Calculated properties

At the HSE06//r²SCAN+rVV10 level, the removal of one surface atom as H2O(g) on α-quartz SiO2(0001) with 9.7 F per nm², after adsorbing 5.6 HF per nm² (1.44 nm² cell) (remark: not checked against measurements; a rebuilt layer, which a real surface needn't reach; an upper bound) shows a ΔE_rem (minimum over sites found, any ligands supplied by the surface) of 0.80 eV. According to rev-vdW-DF2, the cyclic adsorbate cyclo[C(CH₃)(NCH₃)N(CH₃)SiH] on a Ni(111) slab (remark: this method missed its lab check; some starts fell apart, so it may be short-lived) has a formation energy w.r.t. CH₄(g) + NH₃(g) + SiH₄(g) + H₂(g) of 2.78 eV. At the DD-PBE0 on r²SCAN+rVV10 geometries level, perovskite BaZrO₃ doped with La and K on the Ba site (1 and 1 per 8 formula units, respectively) (lowest-energy configuration found, relaxed to zero stress, space group P4̄m2) (remark: not checked against measurements) shows a calculated bandgap of 5.2 eV. According to rev-vdW-DF2, adsorbed CNH₂ on Al-terminated Ni₂Al₃(101̄1) has a shortest interfacial C–Al bond, adsorbate C to surface Al of 2.02 Å, a shortest interfacial N–Al bond, adsorbate N to surface Al of 2.05 Å, a C–N bond length in the adsorbate of 1.52 Å and a N–H bond length in the adsorbate of 1.03 Å.